PdSe$_6$U in P$\bar{1}$, triclinic by r2SCAN+rVV10 -> magnitude of the U spin magnetic moment with spin-orbit coupling 1.02 μ_B
C$_2$GeHf$_4$S in P$\bar{6}$m2, hexagonal by DFT-r2SCAN -> stiffness coefficient c$_{11}$ 307 GPa, stiffness coefficient c$_{12}$ 83.5 GPa, stiffness coefficient c$_{13}$ 109 GPa, stiffness coefficient c$_{33}$ 324 GPa, stiffness coefficient c$_{44}$ 134 GPa
Au$_2$In$_2$Sr in P4/nmm, tetragonal by DFT-r2SCAN -> number of electrons in occupied 5d states per Au atom 9.7, normalized first moment of the occupied Au 5d projected density of states about E$_F$ -4.82 eV, number of electrons in occupied 5s states per In atom 1.4, normalized first moment of the occupied In 5s projected density of states about E$_F$ -5.59 eV, number of electrons in occupied 5p states per In atom 2.5, normalized first moment of the occupied In 5p projected density of states about E$_F$ -2.78 eV
Mg$_5$Pd$_4$Rh in P4/mmm, tetragonal by DFT-r2SCAN -> Re(ε) at 633 nm -9.6, imaginary part of the dielectric constant at a wavelength of 633 nm 10
Ni4GaSb12 in Im-3 by DFT-r2SCAN -> cell volume per atom 23 Å³ per atom
Br$_6$CaIn$_2$Sr in R3, rhombohedral by r2SCAN+rVV10 -> effective mass of electrons in the (001) plane 1.8 mₑ, electron effective mass along c 0.78 mₑ
AgAuTe in C2/m by r2SCAN+rVV10 -> mean ε2 over 800–2500 nm (interband only, no Drude term) 3.3
AlSi$_3$Y$_3$ in Cmcm, orthorhombic by DFT-r2SCAN -> cell volume per atom 21 Å³ per atom
Ba$_3$I$_2$P in C2/m, monoclinic by r2SCAN+rVV10 -> main component V$_{zz}$ of the EFG tensor at P 0.47 ×10²¹ V/m², EFG asymmetry (P) 0.15
Rb2MnF6 in Fm-3m by r2SCAN+U -> theoretical lowest direct bandgap 4.11 eV
CuLiTe in P4/nmm, tetragonal by r2SCAN shifted to the HSE06 gap -> theoretical blueshift of the absorption onset from the bandgap 0.31 eV, direct absorption edge (α = 10 μm⁻¹) 2.68 eV, α at 589 nm (direct transitions only) 0.00 per μm, ideal solar cell efficiency for a 0.5 μm thick absorber with direct absorption only 13.3 %
Y4SiPS2 in P2/m by DFT-r2SCAN -> stiffness coefficient c$_{44}$ 70.5 GPa, stiffness coefficient c$_{55}$ 70.2 GPa, stiffness coefficient c$_{66}$ 59.1 GPa, stiffness coefficient c$_{15}$ -18.6 GPa, stiffness coefficient c$_{25}$ 16.4 GPa, stiffness coefficient c$_{35}$ 0.5 GPa
Au6Zn5Al in C2/m by DFT-r2SCAN -> interband part of Im ε(ω) at a photon energy of 0.5 eV 52, interband part of Im ε(ω) at a photon energy of 0.75 eV 25, interband part of Im ε(ω) at a photon energy of 1 eV 17, interband part of Im ε(ω) at a photon energy of 1.25 eV 11, interband part of Im ε(ω) at a photon energy of 1.5 eV 11, interband part of Im ε(ω) at a photon energy of 2 eV 19
NiS6F2 in C2/m by r2SCAN+rVV10 -> nearest-neighbour Ni–F distance 1.79 Å, shortest S–S bond length 2.02 Å
O$_4$Pd$_2$Y in I4$_1$/a, tetragonal by DFT-r2SCAN -> 450 nm reflectance 28 %, 550 nm reflectance 19 %, 633 nm reflectance 14 %, 650 nm reflectance 14 %
Na3MnPu2S6 in C2/m by DFT-r2SCAN -> net magnetic moment μ 1.2 μB per atom
Co2ZnIn5 in P42/m by DFT-r2SCAN -> PDOS(E$_F$) of cobalt 3d orbitals per eV per atom of Co 0.15, PDOS(E$_F$) of zinc 3d orbitals per eV per atom of Zn 0.002, PDOS(E$_F$) of indium 5s orbitals per eV per atom of In 0.015, PDOS(E$_F$) of indium 5p orbitals per eV per atom of In 0.070
U4RuPt in P1 by DFT-r2SCAN -> cell volume per atom 20 Å³ per atom
Cl$_3$N$_3$Ti in P$\bar{1}$, triclinic by r2SCAN+rVV10 -> cell volume per atom 20 Å³ per atom
MgS$_{16}$Ti$_8$ in P$\bar{3}$m1, trigonal by r2SCAN+rVV10 -> volume-specific absorption cross-section σ$_{abs}$/V of a small sphere in H₂O (400–700 nm) 15 μm²/μm³, volume-specific absorption cross-section σ$_{abs}$/V of a small sphere in H₂O (700–1350 nm) 3.9 μm²/μm³
C$_{20}$H$_{22}$N$_2$O in P1, triclinic by r2SCAN+rVV10 -> E(VB) − E(VB−1) 0.73 eV
WRu3 in Pmm2 by DFT-r2SCAN -> E$_f$ 0.0 eV atom⁻¹
AlGaHf in Imma, orthorhombic by DFT-r2SCAN -> Fermi-level density of states g(E$_F$) in the presence of SOC 0.21 per eV per atom
O$_7$P$_2$Ti in P2$_1$/c, monoclinic by DFT-r2SCAN -> cell volume per atom 13 Å³ per atom
Hg$_7$K$_2$ in P$\bar{3}$m1, trigonal by DFT-r2SCAN -> mean atoms-in-molecules (AIM) charge on K 0.78 e, mean atoms-in-molecules (AIM) charge on Hg -0.22 e
CoMgNiO$_4$ in Imma, orthorhombic by r2SCAN+U -> number of electrons in occupied 3d states per Ni atom 8.1, normalized first moment of the occupied Ni 3d projected density of states about E$_F$ -3.79 eV, number of electrons in occupied 3d states per Co atom 7.1, normalized first moment of the occupied Co 3d projected density of states about E$_F$ -2.47 eV, number of electrons in occupied 2p states per O atom 5.1, normalized first moment of the occupied O 2p projected density of states about E$_F$ -3.82 eV
CoGeO$_4$Zn in Cmcm, orthorhombic by r2SCAN+U -> E$_f$ -1.7 eV atom⁻¹
SrMgPt in Pnma by DFT-r2SCAN -> worst-axis ρ$_{0λ}$ 27.8 ×10⁻¹⁶ Ω m²
12H-Ba$_6$Na$_2$O$_{17}$Ru$_2$V$_2$ by DFT-HSE06 -> theoretical bandgap energy 2.9 eV
F$_8$Pu$_3$ in Pm$\bar{3}$m, cubic by r2SCAN+U -> magnetization 0.99 T, spin polarization at the Fermi level 100 %
Ag$_2$Br$_4$Sr in C2/m, monoclinic by r2SCAN+rVV10 -> E$_f$ -1.2 eV atom⁻¹
BiSe$_2$ in C2/m, monoclinic by DFT-HSE06 -> theoretical bandgap energy 1.2 eV